DFT results

Crystal & Symmetry & Case & Theory & Remark & Result & expt. \\
\hline
zirconium orthogermanate (100) surface & I-4m2 & 3.9 Å film & HSE06@PBE & - & electron affinity 4.1 eV & - \\
beta-Ti3Au & Pm-3n & Li substituting for Au, 1 in 8 & PBEsol & - & substitution energy E_sub 3.0 eV & - \\
CGeSi2 (11-20) surface & P3m1 & 6.9 Å film & PBEsol & - & ionization energy 4.6 eV & - \\
sodium zinc antimonide (100) surface & P4/nmm & 4.4 Å film & CHGNet 0.3.0 (machine-learned potential) & - & surface energy per unit area 0.1 J m⁻² & - \\
HfZr4N5 & Immm & - & RPBE & - & ΔE_f -1.8 eV per atom & - \\
Ni3PdPt4Si8 & Pm & - & PET-OMat-S (machine-learned potential) & - & G_H 66.63 GPa; Young's modulus (Voigt–Reuss–Hill average) 176.3 GPa; highest Γ-point phonon frequency of the simulation cell 423.4 cm^-1; mixing enthalpy with respect to Pm PtNiSi2 and Pm PtPdSi2 -1.614 meV atom⁻¹ & - \\
AlGa2P3 (100) surface & Imm2 & 11.7 Å film & PET-MAD-S 1.6 (machine-learned potential) & - & surface energy per unit area 0.9 J m⁻² & - \\
Mo2NbSi12TaTi2 & C2 & - & PET-OMAD-S (machine-learned potential) & - & volume per atom 14 Å3/atom & - \\
lithium iodate & P63 & neutral Li on the I site (LiI), 30-atom cell & PBE & - & calculated largest energy gap near the Fermi level 2.391 eV; calculated electronic gap between occupied and empty levels 0.000 eV & undoped LiIO3 (P63): band gap 4.37 eV (298 K) \\
NaLiY2O4 & P21 & neutral Na-on-Y antisite (site 2 of 2), 32-atom cell & PBE & - & net μ_spin per cell 1.998 μB; highest spin moment of any atom 0.124 μB & - \\
BiLaSe4Y2 & P4/mmm & - & PBE & - & volume per atom 27 Å3/atom & - \\
CHf2N2Ti & P3m1 & Se-on-C substitution (SeC), 1 in 4 & r²SCAN & - & DOS near E_F (about ±0.4 eV) 0.289 states/eV per atom & - \\
HT-clinoenstatite magnesium metasilicate (001) surface & - & 4.9 Å film & PET-OMat-S (machine-learned potential) & - & surface energy per unit area 1.0 J m⁻² & - \\
ClMg2P & P-6m2 & - & GLLB-SC & doubtful & directionally averaged hole effective mass (harmonic mean) 0.796 m₀ & - \\
B3 zinc monoxide & - & neutral O-site vacancy (VO), 32-atom cell, Zn-rich & PBE & - & E_f 0.8 eV & - \\
disilver sulfide (010) surface & Cmcm & 13.9 Å film & PBEsol & - & surface energy per unit area 0.2 J m⁻² & - \\
As3Ca2Cs3Rb2 & Imm2 & - & PET-MAD-S 1.6+D3(BJ) (machine-learned potential) & - & ΔE_f -0.7 eV per atom & - \\
HfZr2TiN4 & P4/mmm & - & TPSS & doubtful: it includes the strain energy of another functional's geometry & ΔE_f -1.8 eV per atom & - \\
Cd2HgTe3 & P3m1 & Ag-on-Hg substitution (AgHg), 1 in 4 & PBEsol & - & length of lattice vector a 4.566 Å; cell parameter along the c axis 11.25 Å; average bond length at the dopant site (4 nearest neighbors) 2.725 Å; relative change in volume per atom -1.469 % & - \\
Ga2PSb & R3m & (11-20) surface, 8.3 Å film & r2SCAN+D3(BJ)-ATM & - & ionization energy 5.1 eV & - \\
HfSSe & - & sheet & revTPSS & doubtful & ionization energy 5.9 eV & - \\
HfSe6Sn2 & C2/m & atomically thin sheet, 1 layer & HSE06@PBE & - & electron affinity 5.3 eV & - \\
Ag2Al3Ni (110) surface & P4/mmm & 8.4 Å film & r²SCAN & - & work function 4.6 eV & - \\
hcp Ru & P63/mmc & - & revPBE & - & DOS near E_F (about ±0.4 eV) 0.890 states/eV per atom & - \\